Computed values

Q: What does RPBE//r²SCAN+rVV10 give for the reaction O-H* + Si(nPr)(OMe)3 → O-Si(nPr)(OMe)2* + MeOH (first ligand exchange) on a-SiO2 with 4.1 OH/nm² (in-plane supercell area 1.45 nm²) (remark: not checked against measurements; one patch of a glass that a learned potential made)?
A: The adsorption energy before reaction (negative if bound) is 0.05 eV, the reaction energy (from the separated reactants to the separated products) is -0.28 eV, the reaction energy (from the separated reactants to the adsorbed products, before desorption) is -0.21 eV and the desorption energy of the gaseous product is -0.07 eV.

Task: estimate the HSE06-D3(BJ)//r²SCAN+rVV10 with a ωB97M-V cluster correction result for the etch step (*Si)2CCl2 + HCl(g) → (*Si)CHCl2 + *SiCl (HCl breaking the C-Si back bond; once the site has reacted with 1 Cl2; C in place of the reacting Si atom) on Si(100)-(2×1), with one Cl on each dimer atom (1.18 nm² cell) (remark: not checked against measurements; includes the strain of a crowded layer).
Answer: adsorption energy before reaction (negative if bound) -0.15 eV and reaction energy (from the separated reactants to the product) -0.68 eV